{"formula": "CoSi", "sg": "P2₁3", "case": "one B atom captured by the Co monovacancy, B next to 3 Co and 4 Si", "xc": "PBEsol on rescaled r2SCAN geometries", "remark": "not checked against measurements", "interstitial B–vacancy binding energy without zero-point correction (positive = attractive) [eV]": 0.57, "B–vacancy binding energy (relative to interstitial B, positive for attraction, with r2SCAN ZPE correction) [eV]": 0.62}